Simulation summary

Task: estimate the r2SCAN meta-GGA result for RuRhPt$_{4}$Al$_{6}$ (space group I4/mmm) (remark: doubtful: the cell and its end members may not have kept one structure).
Answer: energy of mixing from RhPt2Al3 and RuPt2Al3 in the P4/mmm structure 0.346 meV/atom